Calculated properties

We ran r²SCAN on Ga3Ti2 (P4/m) and found that its average Ti vibrational frequency ω_av is 230 cm-1 and its average Ga vibrational frequency ω_av is 161 cm-1.
We ran r²SCAN on rutile-type F2Pd (P42/mnm) and found that its rms vibrational amplitude of palladium in the c direction at 298 K is 0.079 angstrom, its root mean square atomic displacement (Pd, ⊥ c, 298 K) is 0.086 angstrom, its rms vibrational amplitude of fluorine in the c direction at 298 K is 0.102 angstrom and its root mean square atomic displacement (F, ⊥ c, 298 K) is 0.131 angstrom.
We ran r2SCAN+U on Cs2MnV2O6Br2 (Cmm2) and found that its formation energy per atom is -2.23 eV atom⁻¹.
We ran r²SCAN on AlNTi2 (R3m) and found that its mean Ti on-site force constant is 252 N/m, its mean Al on-site force constant is 106 N/m and its mean N on-site force constant is 263 N/m.
We ran r²SCAN on CuGa3P2Se2 (P-4m2) and found that its static dielectric constant κ is 11.6.
When In3GeO6 (Cmc21) is calculated with r2SCAN+SOC (remark: The undoped crystal's own electrons and holes change the coefficient by 10 μV/K or more up to 10²¹ per cm³ at 300 K, up to 10²¹ at 600 K and up to 10²¹ at 900 K, and the second set's often at heavier doping and lower temperature too. Those values, of which some even have their sign reversed, hang on the overlap, and on giving electrons and holes the same relaxation time. r2SCAN can close a real gap. HSE06 gives these bands no gap), the σ_a/τ (undoped, 300 K) is 160 ×10¹⁸ per Ω m s, the σ_a/τ (undoped, 600 K) is 160 ×10¹⁸ per Ω m s, the σ_a/τ (undoped, 900 K) is 150 ×10¹⁸ per Ω m s, the undoped electrical conductivity over relaxation time along the b axis at 300 K is 170 ×10¹⁸ per Ω m s, the undoped electrical conductivity over relaxation time along the b axis at 600 K is 170 ×10¹⁸ per Ω m s and the undoped electrical conductivity over relaxation time along the b axis at 900 K is 170 ×10¹⁸ per Ω m s.
We ran HSE06+SOC on Ba3Cd2Sb4 (C2/m) and found that its thermopower S at 300 K (undoped, direction of third-highest electrical conductivity) is 53 μV/K, its thermopower S at 600 K (undoped, direction of third-highest electrical conductivity) is 92 μV/K and its thermopower S at 900 K (undoped, direction of third-highest electrical conductivity) is 135 μV/K.
We ran r²SCAN on H3RbSi (P21/m) and found that its square root of the a-axis mean-square displacement of H at 298 K is 0.241 angstrom, its r.m.s. amplitude of vibration of hydrogen parallel to the b axis at 298 K is 0.223 angstrom and its rms vibrational amplitude of hydrogen in the c direction at 298 K is 0.234 angstrom.
When TaMoO4 (I41md) is calculated with r2SCAN+U and HSE06, the wavenumber of the most intense infrared band is 666 cm-1, the integrated molar absorption coefficient of the strongest IR band is 2913 km/mol, the ΣI_IR is 9185 km/mol and the highest polar LO phonon frequency is 819 cm-1.
We ran r²SCAN on Na2O3Ti (C2/c) and found that its mean Na on-site force constant is 72 N/m, its mean Ti on-site force constant is 482 N/m and its mean O on-site force constant is 205 N/m.
When valence-band holes in AgAlF6Sr (P-31c) is calculated with r2SCAN+SOC (remark: The holes are so heavy that they may hop rather than move in bands, which the calculation assumes), the maximum PF/τ at 300 K is 1.5 ×10¹⁰ W/(m K² s), the maximum PF/τ at 600 K is 1.2 ×10¹⁰ W/(m K² s) and the maximum PF/τ at 900 K is 0.90 ×10¹⁰ W/(m K² s).
We ran r2SCAN+rVV10 on AlCl3 (C2/m) (evaluated at temperature T = 300 K) and found that its median v_g (heat carriers, highest-κ direction) is 2.6 km s⁻¹ and its median heat-carrier lifetime in the most thermally conductive direction is 8.7 ps.
We ran r²SCAN on Cu2Se2SiTe2Zn (Fmm2) (evaluated at temperature T = 300 K) and found that its lattice thermal conductivity κ_L in the a direction is 5.1 W/m·K, its κ_ph ∥ b is 6.1 W/m·K and its κ_lat (c axis) is 5.1 W/m·K.
When CuSnIrS4 (Imma) (at 600 K) is calculated with r²SCAN, the κ_L along a in a single 100 nm grain is 2.0 W/m·K, the lattice thermal conductivity κ_L of an individual 100 nm crystallite along the b axis is 2.5 W/m·K and the grain-interior phonon thermal conductivity parallel to c at 100 nm grain size is 2.1 W/m·K.
When MnS14Sn2Y6 (P3) (evaluated at temperature T = 300 K) is calculated with r²SCAN, the lattice thermal conductivity κ_L in the a direction is 1.1 W/m·K, the κ_ph ∥ b is 1.1 W/m·K and the κ_lat (c axis) is 1.3 W/m·K.
We ran r2SCAN+SOC on In3Sc2Se6Y (C2/m) (remark: The undoped crystal's own electrons and holes change the coefficient by 10 μV/K or more up to 10¹⁸ per cm³ at 600 K and up to 10¹⁹ at 900 K, and the second set's often at heavier doping and lower temperature too. Those values hang on the gap, and on giving electrons and holes the same relaxation time. r2SCAN usually makes a gap too narrow) and found that its intrinsic conductivity per unit relaxation time (σ/τ) at T = 300 K is 0.00048 ×10¹⁸ per Ω m s, its intrinsic conductivity per unit relaxation time (σ/τ) at T = 600 K is 0.11 ×10¹⁸ per Ω m s and its intrinsic conductivity per unit relaxation time (σ/τ) at T = 900 K is 0.84 ×10¹⁸ per Ω m s.